* rock salt AlN with Mg on 12.5% of the cation sites and compensating vacancies on 4.17% of the N sites, stress-free, one quasi-random Al42Mg6N46 cell: r2SCAN+rVV10 effective coordination number of aluminum 5.6, average bond length of Al 2.012 Å, effective coordination number of magnesium 6.0, average bond length of Mg 2.127 Å, effective coordination number of nitrogen 5.8, average bond length of N 2.023 Å